We ran r2SCAN on the 12 Zn atoms in a-In–Ga–Zn–O with cation ratio In:Ga:Zn = 4:1:1 (quenched, defect-free, sample ID 6) (remark: not checked against measurements; a learned potential made the glass) and found that its mean initial-state Zn 1s binding-energy shift (of the 9 bonded to 4 O, relative to the mean of all) is 0.05 eV and its mean initial-state Zn 1s binding-energy shift (of the 3 bonded to 5 O, relative to the mean of all) is -0.15 eV.